Relaxed structures from a DFT study of SiH3CH3 adsorbed on Si-terminated C54-TiSi2(111) precovered with 17.6 Ti per nm²

They can include metastable forms and reference structures, such as a clean host or a free molecule. Learned potentials proposed many of the starting structures, and made any amorphous part.

A slab (CH6Si49Ti48, net moment 3.2 μB), relaxed in rev-vdW-DF2 with the first 30 atoms held:
104
Lattice="11.8869 0 0 -3.2621 11.4608 0 0 0 27.5" pbc="T T F"
Si 0.07 2.651 6
Si 6.014 2.651 6
Si 2.945 6.471 6
Si 8.889 6.471 6
Si -0.123 10.292 6
Si 5.82 10.292 6
Si 3.042 1.896 6.934
Si 8.986 1.896 6.934
Si -0.026 5.716 6.934
Si 5.917 5.716 6.934
Si 2.849 9.536 6.934
Si 8.792 9.536 6.934
Ti 5.072 0.384 7.256
Ti 11.016 0.384 7.256
Ti 2.004 4.204 7.256
Ti 7.947 4.204 7.256
Ti -1.065 8.024 7.256
Ti 4.879 8.024 7.256
Ti -0.968 3.448 8.19
Ti 4.975 3.448 8.19
Ti 1.907 7.269 8.19
Ti 7.85 7.269 8.19
Ti -1.162 11.089 8.19
Ti 4.782 11.089 8.19
Si 1.062 1.936 8.512
Si 7.005 1.936 8.512
Si 3.937 5.757 8.512
Si 9.88 5.757 8.512
Si 0.868 9.577 8.512
Si 6.812 9.577 8.512
Si 4.02 1.17 9.431
Si 9.967 1.171 9.435
Si 0.953 4.994 9.431
Si 6.899 4.996 9.43
Si -2.115 8.815 9.433
Si 3.829 8.813 9.433
Si 2.954 3.416 9.711
Si 8.9 3.417 9.717
Si -0.116 7.239 9.717
Si 5.831 7.241 9.719
Si 2.759 11.057 9.715
Si 8.706 11.064 9.726
Si -0.077 2.701 10.726
Si 5.86 2.701 10.721
Si 2.798 6.526 10.725
Si 8.744 6.525 10.738
Si -0.278 10.337 10.726
Si 5.679 10.349 10.738
Ti 1.975 1.208 11.022
Ti 7.905 1.21 10.997
Ti -1.099 5.028 11.01
Ti 4.841 5.028 11.005
Ti 1.775 8.852 11.013
Ti 7.723 8.854 11.014
Ti 1.877 4.192 11.843
Ti 7.798 4.185 11.849
Ti 4.926 0.358 11.856
Ti 10.882 0.368 11.872
Ti -1.201 8.004 11.861
Ti 4.741 8.005 11.856
Si 4.006 2.692 12.341
Si 6.873 6.527 12.347
Si 3.801 10.343 12.342
Si 9.949 2.731 12.357
Si 0.944 6.534 12.354
Si -2.116 10.367 12.376
Si 0.68 2.07 13.27
Si 6.591 2.08 13.275
Si 3.54 5.924 13.287
Si 9.487 5.872 13.305
Si 0.46 9.729 13.29
Si 6.419 9.721 13.297
Ti 8.705 0.656 13.574
Ti -0.242 4.477 13.619
Ti 5.656 4.487 13.613
Ti 2.592 8.314 13.628
Ti 8.545 8.288 13.604
Ti 2.798 0.668 13.684
Ti 2.625 3.594 14.295
Ti 8.471 3.585 14.327
Ti -0.48 7.386 14.327
Ti 5.465 7.401 14.324
Ti 2.388 11.216 14.321
Ti 8.332 11.165 14.388
Ti 10.598 2.197 14.929
Ti 4.656 2.205 14.963
Ti 1.572 6.026 14.97
Ti 7.515 6.028 14.954
Ti -1.489 9.822 14.972
Ti 4.448 9.848 14.952
Ti 7.417 1.388 15.686
Ti 4.344 5.232 15.692
Ti 7.213 8.981 15.708
Ti 1.263 9.05 15.7
Ti 1.28 1.651 15.782
Ti 10.34 5.145 15.752
H 11.479 0.79 15.966
Si -0.461 3.148 17.203
H -0.377 4.728 17.334
H 1.115 2.9 17.356
C 10.811 2.633 18.925
H 10.809 1.534 19.002
H 9.78 2.985 19.078
H -0.446 3.035 19.731

A slab (CH6Si49Ti48, net moment 3.2 μB), relaxed in rev-vdW-DF2 with the first 30 atoms held:
104
Lattice="11.8869 0 0 -3.2621 11.4608 0 0 0 27.5" pbc="T T F"
Si 0.07 2.651 6
Si 6.014 2.651 6
Si 2.945 6.471 6
Si 8.889 6.471 6
Si -0.123 10.292 6
Si 5.82 10.292 6
Si 3.042 1.896 6.934
Si 8.986 1.896 6.934
Si -0.026 5.716 6.934
Si 5.917 5.716 6.934
Si 2.849 9.536 6.934
Si 8.792 9.536 6.934
Ti 5.072 0.384 7.256
Ti 11.016 0.384 7.256
Ti 2.004 4.204 7.256
Ti 7.947 4.204 7.256
Ti -1.065 8.024 7.256
Ti 4.879 8.024 7.256
Ti -0.968 3.448 8.19
Ti 4.975 3.448 8.19
Ti 1.907 7.269 8.19
Ti 7.85 7.269 8.19
Ti -1.162 11.089 8.19
Ti 4.782 11.089 8.19
Si 1.062 1.936 8.512
Si 7.005 1.936 8.512
Si 3.937 5.757 8.512
Si 9.88 5.757 8.512
Si 0.868 9.577 8.512
Si 6.812 9.577 8.512
Si 4.021 1.174 9.431
Si 9.967 1.175 9.43
Si 0.953 4.995 9.433
Si 6.898 4.992 9.433
Si -2.113 8.812 9.435
Si 3.827 8.81 9.431
Si 2.952 3.419 9.717
Si 8.9 3.42 9.719
Si -0.112 7.244 9.726
Si 5.828 7.237 9.715
Si 2.761 11.057 9.711
Si 8.707 11.058 9.717
Si -0.075 2.705 10.739
Si 5.867 2.705 10.725
Si 2.791 6.517 10.726
Si 8.747 6.529 10.738
Si -0.271 10.342 10.726
Si 5.667 10.341 10.721
Ti 1.97 1.208 11.01
Ti 7.91 1.208 11.005
Ti -1.095 5.033 11.014
Ti 4.843 5.031 11.013
Ti 1.781 8.849 11.022
Ti 7.712 8.85 10.997
Ti 4.945 0.372 11.844
Ti 10.867 0.364 11.849
Ti 1.867 4.184 11.861
Ti 7.809 4.185 11.856
Ti -1.199 8.008 11.872
Ti 4.733 7.998 11.856
Si 9.942 2.706 12.347
Si 6.87 6.523 12.342
Si 3.813 10.332 12.341
Si 4.013 2.713 12.354
Si 0.952 6.547 12.376
Si -2.131 10.371 12.357
Si 0.669 2.051 13.305
Si 6.609 2.103 13.287
Si 3.529 5.908 13.29
Si 9.488 5.901 13.297
Si 0.487 9.711 13.27
Si 6.398 9.72 13.275
Ti 2.827 0.657 13.619
Ti 8.725 0.667 13.614
Ti -0.273 4.468 13.604
Ti 5.661 4.494 13.628
Ti 8.512 8.297 13.574
Ti 2.605 8.308 13.683
Ti 2.588 3.565 14.327
Ti 8.534 3.581 14.324
Ti 5.457 7.395 14.321
Ti 2.432 11.234 14.296
Ti 8.278 11.225 14.327
Ti -0.486 7.345 14.388
Ti -1.482 9.838 14.93
Ti 4.641 2.206 14.97
Ti 10.584 2.208 14.954
Ti 1.58 6.002 14.971
Ti 7.516 6.028 14.952
Ti 4.463 9.845 14.963
Ti 7.413 1.412 15.692
Ti 4.332 5.23 15.7
Ti 10.282 5.161 15.708
Ti 7.223 9.028 15.686
Ti 1.522 1.324 15.752
Ti 1.089 9.29 15.782
H -0.6 8.43 15.966
Si -0.651 10.789 17.202
H 2.696 0.909 17.332
H 0.926 10.542 17.352
C -1.258 10.275 18.928
H -1.254 9.177 19.008
H -2.29 10.623 19.084
H -0.626 10.683 19.73

A slab (CH6Si49Ti48, net moment 3.5 μB), relaxed in rev-vdW-DF2 with the first 30 atoms held:
104
Lattice="11.8869 0 0 -3.2621 11.4608 0 0 0 27.5" pbc="T T F"
Si 0.07 2.651 6
Si 6.014 2.651 6
Si 2.945 6.471 6
Si 8.889 6.471 6
Si -0.123 10.292 6
Si 5.82 10.292 6
Si 3.042 1.896 6.934
Si 8.986 1.896 6.934
Si -0.026 5.716 6.934
Si 5.917 5.716 6.934
Si 2.849 9.536 6.934
Si 8.792 9.536 6.934
Ti 5.072 0.384 7.256
Ti 11.016 0.384 7.256
Ti 2.004 4.204 7.256
Ti 7.947 4.204 7.256
Ti -1.065 8.024 7.256
Ti 4.879 8.024 7.256
Ti -0.968 3.448 8.19
Ti 4.975 3.448 8.19
Ti 1.907 7.269 8.19
Ti 7.85 7.269 8.19
Ti -1.162 11.089 8.19
Ti 4.782 11.089 8.19
Si 1.062 1.936 8.512
Si 7.005 1.936 8.512
Si 3.937 5.757 8.512
Si 9.88 5.757 8.512
Si 0.868 9.577 8.512
Si 6.812 9.577 8.512
Si 4.021 1.176 9.432
Si 9.967 1.178 9.428
Si 0.955 4.992 9.436
Si 6.897 4.991 9.433
Si -2.11 8.812 9.432
Si 3.825 8.808 9.429
Si 2.95 3.419 9.726
Si 8.901 3.42 9.72
Si -0.113 7.24 9.727
Si 5.827 7.235 9.714
Si 2.759 11.052 9.709
Si 8.709 11.06 9.71
Si -0.065 2.704 10.741
Si 5.862 2.709 10.73
Si 2.781 6.507 10.722
Si 8.751 6.529 10.745
Si -0.257 10.349 10.717
Si 5.664 10.339 10.716
Ti 1.977 1.212 11.02
Ti 7.905 1.204 11.003
Ti -1.092 5.028 11.02
Ti 4.839 5.033 11.011
Ti 1.786 8.839 11.025
Ti 7.708 8.85 10.98
Ti 4.955 0.377 11.842
Ti 10.871 0.371 11.838
Ti 1.869 4.184 11.884
Ti 7.813 4.188 11.855
Ti -1.194 8.013 11.871
Ti 4.722 7.982 11.855
Si 9.954 2.709 12.346
Si 6.853 6.514 12.329
Si 3.808 10.305 12.333
Si -2.12 10.385 12.323
Si 4.001 2.709 12.378
Si 0.958 6.552 12.399
Si 0.493 9.726 13.232
Si 6.38 9.707 13.248
Si 0.693 2.031 13.34
Si 6.625 2.138 13.281
Si 3.505 5.926 13.311
Si 9.514 5.909 13.299
Ti 8.49 8.277 13.517
Ti 8.725 0.674 13.594
Ti -0.257 4.473 13.631
Ti 5.638 4.504 13.615
Ti 2.878 0.647 13.687
Ti 2.591 8.332 13.761
Ti 8.559 3.599 14.315
Ti 5.446 7.396 14.323
Ti 8.257 11.189 14.286
Ti 2.511 11.276 14.284
Ti 2.59 3.555 14.393
Ti -0.461 7.409 14.392
Ti 7.519 6.037 14.937
Ti -1.586 9.809 14.888
Ti 4.694 2.216 14.986
Ti 10.59 2.183 14.956
Ti 1.578 6.02 15.002
Ti 4.491 9.859 14.974
H -0.379 11.254 15.418
Ti 7.465 1.456 15.691
Ti 4.345 5.239 15.711
Ti 10.293 5.2 15.71
Ti 7.259 9.014 15.666
Ti 1.436 1.117 15.823
Ti 0.92 9.583 15.759
Si -1.191 10.284 17.422
H 1.415 10.806 17.51
H 1.932 0.385 17.686
C 0.679 10.151 18.049
H 1.058 9.103 18.058
H -1.933 9.755 18.619
H 0.732 10.495 19.09

A slab (CH6Si49Ti48, net moment 3.2 μB), relaxed in rev-vdW-DF2 with the first 30 atoms held:
104
Lattice="11.8869 0 0 -3.2621 11.4608 0 0 0 27.5" pbc="T T F"
Si 0.07 2.651 6
Si 6.014 2.651 6
Si 2.945 6.471 6
Si 8.889 6.471 6
Si -0.123 10.292 6
Si 5.82 10.292 6
Si 3.042 1.896 6.934
Si 8.986 1.896 6.934
Si -0.026 5.716 6.934
Si 5.917 5.716 6.934
Si 2.849 9.536 6.934
Si 8.792 9.536 6.934
Ti 5.072 0.384 7.256
Ti 11.016 0.384 7.256
Ti 2.004 4.204 7.256
Ti 7.947 4.204 7.256
Ti -1.065 8.024 7.256
Ti 4.879 8.024 7.256
Ti -0.968 3.448 8.19
Ti 4.975 3.448 8.19
Ti 1.907 7.269 8.19
Ti 7.85 7.269 8.19
Ti -1.162 11.089 8.19
Ti 4.782 11.089 8.19
Si 1.062 1.936 8.512
Si 7.005 1.936 8.512
Si 3.937 5.757 8.512
Si 9.88 5.757 8.512
Si 0.868 9.577 8.512
Si 6.812 9.577 8.512
Si 4.024 1.171 9.435
Si 9.964 1.17 9.431
Si 0.955 4.996 9.43
Si 6.896 4.994 9.431
Si -2.114 8.813 9.433
Si 3.828 8.815 9.433
Si 2.957 3.417 9.717
Si 8.898 3.416 9.711
Si -0.112 7.24 9.719
Si 5.827 7.239 9.717
Si 2.763 11.064 9.726
Si 8.703 11.057 9.715
Si -0.083 2.701 10.72
Si 5.866 2.701 10.727
Si 2.8 6.525 10.739
Si 8.742 6.526 10.725
Si -0.265 10.349 10.738
Si 5.666 10.337 10.726
Ti 1.962 1.21 10.997
Ti 7.918 1.208 11.022
Ti -1.102 5.028 11.005
Ti 4.845 5.028 11.01
Ti 1.78 8.853 11.014
Ti 7.718 8.851 11.013
Ti 1.855 4.184 11.849
Ti 7.821 4.192 11.844
Ti 4.939 0.368 11.872
Ti 10.87 0.357 11.856
Ti -1.202 8.005 11.856
Ti 4.742 8.003 11.861
Si 9.95 2.691 12.34
Si 0.93 6.526 12.347
Si -2.142 10.343 12.342
Si 4.006 2.731 12.357
Si 6.888 6.533 12.355
Si 3.827 10.367 12.376
Si 0.648 2.079 13.275
Si 6.624 2.071 13.27
Si 3.544 5.871 13.305
Si 9.484 5.924 13.287
Si 0.476 9.721 13.297
Si 6.404 9.728 13.29
Ti 2.763 0.656 13.574
Ti -0.287 4.487 13.613
Ti 5.702 4.477 13.62
Ti 2.602 8.287 13.604
Ti 8.536 8.314 13.628
Ti 8.742 0.667 13.684
Ti 2.528 3.584 14.327
Ti 8.57 3.593 14.295
Ti -0.478 7.401 14.324
Ti 5.463 7.385 14.328
Ti 8.332 11.215 14.321
Ti 2.39 11.165 14.387
Ti 4.654 2.196 14.93
Ti 10.6 2.204 14.963
Ti 1.571 6.027 14.954
Ti 7.516 6.026 14.97
Ti -1.495 9.849 14.952
Ti 4.455 9.822 14.972
Ti 1.474 1.388 15.686
Ti 10.289 5.232 15.692
Ti 1.271 8.981 15.708
Ti 7.207 9.05 15.7
Ti 7.225 1.651 15.782
Ti 4.396 5.143 15.752
H 5.537 0.789 15.965
Si 5.483 3.147 17.204
H 5.567 4.728 17.334
H 7.061 2.901 17.353
C 4.879 2.631 18.931
H 4.862 1.533 19.002
H 3.855 2.998 19.1
H 5.525 3.021 19.731

A slab (CH6Si49Ti48, net moment 4.3 μB), relaxed in rev-vdW-DF2 with the first 30 atoms held:
104
Lattice="11.8869 0 0 -3.2621 11.4608 0 0 0 27.5" pbc="T T F"
Si 0.07 2.651 6
Si 6.014 2.651 6
Si 2.945 6.471 6
Si 8.889 6.471 6
Si -0.123 10.292 6
Si 5.82 10.292 6
Si 3.042 1.896 6.934
Si 8.986 1.896 6.934
Si -0.026 5.716 6.934
Si 5.917 5.716 6.934
Si 2.849 9.536 6.934
Si 8.792 9.536 6.934
Ti 5.072 0.384 7.256
Ti 11.016 0.384 7.256
Ti 2.004 4.204 7.256
Ti 7.947 4.204 7.256
Ti -1.065 8.024 7.256
Ti 4.879 8.024 7.256
Ti -0.968 3.448 8.19
Ti 4.975 3.448 8.19
Ti 1.907 7.269 8.19
Ti 7.85 7.269 8.19
Ti -1.162 11.089 8.19
Ti 4.782 11.089 8.19
Si 1.062 1.936 8.512
Si 7.005 1.936 8.512
Si 3.937 5.757 8.512
Si 9.88 5.757 8.512
Si 0.868 9.577 8.512
Si 6.812 9.577 8.512
Si 4.022 1.173 9.432
Si 9.967 1.173 9.432
Si 0.954 4.994 9.432
Si 6.897 4.994 9.432
Si -2.114 8.812 9.433
Si 3.829 8.813 9.432
Si 2.955 3.419 9.717
Si 8.899 3.419 9.717
Si -0.112 7.239 9.719
Si 5.829 7.239 9.719
Si 2.76 11.059 9.718
Si 8.704 11.057 9.715
Si -0.077 2.703 10.723
Si 5.866 2.702 10.723
Si 2.799 6.523 10.729
Si 8.743 6.522 10.73
Si -0.268 10.343 10.727
Si 5.674 10.344 10.73
Ti 1.967 1.208 11.006
Ti 7.912 1.21 11.007
Ti -1.098 5.029 11.013
Ti 4.845 5.029 11.011
Ti 7.719 8.849 11.011
Ti 1.778 8.851 11.014
Ti 4.934 0.365 11.857
Ti 10.881 0.366 11.854
Ti 1.864 4.186 11.855
Ti 7.808 4.182 11.855
Ti -1.201 8.004 11.859
Ti 4.742 8.006 11.859
Si 4.006 2.716 12.343
Si 9.956 2.716 12.35
Si -2.13 10.348 12.348
Si 0.943 6.534 12.356
Si 6.882 6.529 12.354
Si 3.814 10.357 12.355
Si 0.658 2.088 13.288
Si 6.603 2.082 13.286
Si 3.542 5.907 13.294
Si 9.481 5.903 13.29
Si 0.472 9.727 13.293
Si 6.414 9.726 13.291
Ti 2.782 0.671 13.607
Ti 8.738 0.671 13.605
Ti -0.277 4.49 13.628
Ti 5.67 4.483 13.63
Ti 2.601 8.311 13.627
Ti 8.541 8.307 13.621
Ti 2.588 3.582 14.325
Ti 8.527 3.575 14.326
Ti -0.478 7.401 14.33
Ti 5.466 7.4 14.332
Ti 2.394 11.223 14.339
Ti 8.342 11.219 14.324
Ti 4.618 2.202 14.938
Ti 10.573 2.196 14.959
Ti 1.574 6.027 14.965
Ti 7.518 6.027 14.962
Ti -1.495 9.847 14.961
Ti 4.456 9.866 14.967
Ti 1.458 1.41 15.695
Ti 7.373 1.435 15.708
Ti 4.341 5.218 15.726
Ti 10.278 5.216 15.702
Ti 1.273 9.041 15.707
Ti 7.218 9.05 15.702
H 5.951 1.763 17.625
H 5.367 4.975 17.554
H 7.381 2.915 17.707
C 6.5 2.507 18.246
Si 5.354 3.94 18.665
H 3.959 3.5 18.934
H 6.852 1.992 19.153
H 5.886 4.692 19.839

A slab (CH6Si49Ti48, net moment 3.8 μB), relaxed in rev-vdW-DF2 with the first 30 atoms held:
104
Lattice="11.8869 0 0 -3.2621 11.4608 0 0 0 27.5" pbc="T T F"
Si 0.07 2.651 6
Si 6.014 2.651 6
Si 2.945 6.471 6
Si 8.889 6.471 6
Si -0.123 10.292 6
Si 5.82 10.292 6
Si 3.042 1.896 6.934
Si 8.986 1.896 6.934
Si -0.026 5.716 6.934
Si 5.917 5.716 6.934
Si 2.849 9.536 6.934
Si 8.792 9.536 6.934
Ti 5.072 0.384 7.256
Ti 11.016 0.384 7.256
Ti 2.004 4.204 7.256
Ti 7.947 4.204 7.256
Ti -1.065 8.024 7.256
Ti 4.879 8.024 7.256
Ti -0.968 3.448 8.19
Ti 4.975 3.448 8.19
Ti 1.907 7.269 8.19
Ti 7.85 7.269 8.19
Ti -1.162 11.089 8.19
Ti 4.782 11.089 8.19
Si 1.062 1.936 8.512
Si 7.005 1.936 8.512
Si 3.937 5.757 8.512
Si 9.88 5.757 8.512
Si 0.868 9.577 8.512
Si 6.812 9.577 8.512
Si 4.024 1.171 9.43
Si 9.964 1.174 9.435
Si 0.953 4.992 9.431
Si 6.899 4.99 9.435
Si -2.117 8.815 9.43
Si 3.832 8.814 9.432
Si 2.954 3.415 9.712
Si 8.897 3.417 9.728
Si -0.113 7.237 9.714
Si 5.831 7.237 9.717
Si 2.763 11.059 9.715
Si 8.701 11.062 9.719
Si -0.084 2.703 10.743
Si 5.872 2.703 10.728
Si 2.8 6.526 10.718
Si 8.736 6.516 10.728
Si -0.268 10.342 10.725
Si 5.675 10.342 10.727
Ti 1.971 1.207 11.003
Ti 7.914 1.207 11.023
Ti -1.103 5.029 11.013
Ti 4.841 5.028 11.001
Ti 7.72 8.848 11.012
Ti 1.779 8.852 11.009
Ti 1.877 4.191 11.847
Ti -1.205 7.999 11.847
Ti 4.942 0.365 11.852
Ti 10.872 0.37 11.865
Ti 7.804 4.18 11.87
Ti 4.742 8.007 11.856
Si 4.005 2.705 12.341
Si 0.947 6.536 12.339
Si -2.127 10.346 12.34
Si 9.937 2.725 12.39
Si 6.883 6.533 12.352
Si 3.836 10.364 12.366
Si 0.693 2.072 13.26
Si 6.629 2.117 13.329
Si 3.529 5.924 13.28
Si 9.474 5.888 13.309
Si 0.471 9.714 13.274
Si 6.412 9.743 13.291
Ti 2.806 0.653 13.603
Ti -0.258 4.494 13.607
Ti 5.633 4.508 13.588
Ti 2.603 8.323 13.623
Ti 8.537 8.306 13.618
Ti 8.748 0.689 13.671
Ti 2.575 3.575 14.321
Ti -0.48 7.402 14.301
Ti 5.46 7.418 14.326
Ti 2.385 11.218 14.318
Ti 8.363 11.199 14.318
Ti 8.55 3.603 14.481
Ti 1.568 6.032 14.949
Ti 4.604 2.199 14.951
Ti 10.703 2.187 14.976
Ti 7.499 6.047 14.969
Ti -1.486 9.832 14.952
Ti 4.447 9.861 14.969
Ti 1.489 1.379 15.702
Ti 4.317 5.217 15.687
Ti 10.315 5.299 15.738
Ti 1.263 9.044 15.696
Ti 7.208 9.053 15.702
Ti 7.32 1.454 15.797
H 7.536 3.372 16.097
H 10.67 2.161 16.929
Si 9.201 2.932 16.855
H 8.292 1.782 17.515
H 10.005 4.982 18.204
C 9.353 4.095 18.358
H 8.361 4.476 18.642
H 9.785 3.553 19.213
